| Crystal | Space group | System | Functional | Remark | Result |
|---|---|---|---|---|---|
| MoF6* + Zn* → MoF5* + ZnF* step on the (110) surface of Mo | - | - | harmonic transition-state theory on rev-vdW-DF2 | this method missed its lab check on barriers; an adsorbed state has a lower form, perhaps behind a barrier; only an estimate, as no saddle converged; further bonds break past the saddle | lg(kf/s⁻¹) at 200 °C, site-normalised, unit coverages 7.4; lg(kf/s⁻¹) at 300 °C, site-normalised, unit coverages 8.6; lg(kf/s⁻¹) at 400 °C, site-normalised, unit coverages 9.4 |
| diamond cubic Si | Fd-3m | interstitial manganese atom (Mn_i), charge 0, spin 3/2, about C3v symmetry, nucleus: Si with 4 Si at 2.34 to 2.42 Å and 1 Mn at 2.43 Å, 2.43 Å from the atom with the most spin, mean of 3 alike | r2SCAN on HSE06 geometries | - | Voronoi spin population of the atom 0.050 electrons |
| the aqueous oxidation of the Ge-Si bond of Ge(SiH3)(OH)2-SiH3 (a cluster model of SiGe) by HO2⁻ | - | 6 further explicit waters, etchant at 1 mol/L, multistep oxidation | r2SCAN-D4/SMD//B3LYP-D4 | this method missed its lab check; the change with temperature is unreliable; ωB97M-V's barriers for Ge and SiGe are far above those from measured etch rates | log10 of the reaction rate per bond in 1/s from the Eyring equation at 80 °C with 1 M etchant 8.9 |
| Si30C10O55H30 model of organosilicate glass (SiCOH) with a methyl-to-silicon ratio of 1:3 | - | reaction Si-O + H2 → Si-H + H-O of one molecule with one Si-O bond, at one 1.62 Å bond picked for a low transition state, with the attacked Si bonded to 4 O, and the leaving O to 2 Si at an angle of 122° to the bond, with the molecule beside it, before it reacts | r2SCAN+rVV10 | the glass is a bond-switching model | Bader atomic charge Q of the attacked silicon centre 3.26 e; net Bader charge on the departing O -1.63 e; q_Bader(attacking H of the molecule) 0.00 e; Bader charge on the transferred H atom 0.00 e |